Computed values

CH2CH2I* on Cl-precovered Rh(111), 6.0 Cl nm⁻², supercell area of 1.01 nm² | optB88-vdW//rev-vdW-DF2 (remark: the same calculation in rev-vdW-DF2 missed its lab check on clean surfaces) | reaction energy to form it from the gases CH4, HI and H2: 1.05 eV
zinc-blende gallium arsenide, Si-Zn pair (Si_Ga–Zn_Ga), charge 0, atom: Si with 4 As at 2.37 to 2.40 Å, part of the defect | r2SCAN ΔSCF (remark: such values missed their lab check; one k-point can split like atoms by about 0.3 eV; the frozen core may make Si's shifts 10 to 20% too large) | Si 2p binding energy minus that of silicon substituting for gallium in charge state +1: -0.28 eV | initial-state Si 2p binding-energy shift with respect to the Si_Ga defect with charge +1: -0.28 eV | final-state screening term in ΔE_B(Si 2p) relative to Si_Ga(q = +1): 0.00 eV
host Si-O bond close to the interface of an amorphous HfO2 film on amorphous SiO2, 1.3 Å into the amorphous SiO2 from interface 1, total charge 0, reaction: among the atoms of Si-O + HCl, a step that breaks Cl-H and forms O-H and Si-Cl | r2SCAN+rVV10 (remark: one path at one site in one model; a more direct path may be much lower; more than one step, with one saddle converged; not checked against measurements) | apparent reaction barrier measured from the isolated neutral site and gaseous HCl: 2.82 eV
gas-phase ligand transfer Pt(CH3)2(1,5-cod) + SiH2I2 → Pt(CH3)(1,5-cod)I + SiH2ICH3, cod: 1,5-cyclooctadiene | transition-state theory with Eckart tunneling on PBE0-D3(BJ)//ωB97X-D3(BJ) (remark: not checked against measurements; part of the path wasn't followed, so the barrier may be higher) | log₁₀[k_∞(100 °C)/(cm³ molec⁻¹ s⁻¹)]: -27.7 | log₁₀[k_∞(200 °C)/(cm³ molec⁻¹ s⁻¹)]: -25.4 | log₁₀[k_∞(300 °C)/(cm³ molec⁻¹ s⁻¹)]: -23.9 | log₁₀[k_∞(400 °C)/(cm³ molec⁻¹ s⁻¹)]: -22.9
wurtzite AlN (P63mc), Mn on Al's site, charge +2, spin 1, about C3v symmetry, nucleus: Al with 4 N at 1.86 to 1.98 Å, 3.15 Å from the atom with the most spin, mean of 6 alike | PBEsol on HSE06 geometries (remark: the isotropic part lacks core polarization) | ²⁷Al isotropic hyperfine coupling constant: 7.29 MHz | ²⁷Al anisotropic hyperfine constant b (A∥ = a + 2b): 1.10 MHz
Nb_3 on tetragonal W2N (β-Mo2N type), clean (001) surface, lowest-lying isomer found, unreacted with the support | DFT-PBEsol (remark: the same calculation in r2SCAN+rVV10 missed its lab check; rests on an intact structure that is metastable against reacting with the surface; the surface is metastable, as it has a lower form) | average adatom–adatom binding energy per atom of the cluster, isolated-adatom reference (positive = attractive): 0.47 eV | E_detach (one atom to an isolated adatom): 0.91 eV | energy per metal atom referenced to the bulk phase of the metal: 0.83 eV
HF-modified GaN(0001) (7.6 HF adsorbed per nm², top Ga initially 75% NH2-capped and 25% NH3-capped), reaction HF(g) → HF(surface, split or whole), 1.05 nm² supercell | RPBE//r2SCAN+rVV10 (remark: not checked against measurements; the polar slab has an unscreened field) | ΔE_r averaged over coverage from 0 to this value: -1.20 eV | mean reaction energy between 5.7 nm⁻² and this coverage: -1.02 eV
α-quartz germanium dioxide (P3121), Al-Al pair (Al_Ge–Al_Ge), charge -1, spin 1/2, about C1 symmetry, nucleus: O with 1 Ge at 1.71 Å and 1 Al at 1.73 Å, 2.73 Å from the atom with the most spin | DFT-HSE06 | principal component of A(¹⁷O) with the smallest absolute value: -0.61 MHz | ¹⁷O principal hyperfine coupling constant (middle by magnitude): -0.78 MHz | ¹⁷O HFC principal value A_ii (greatest in magnitude): -25.2 MHz | core correction A_1c to the ¹⁷O Fermi-contact hyperfine coupling: 6.67 MHz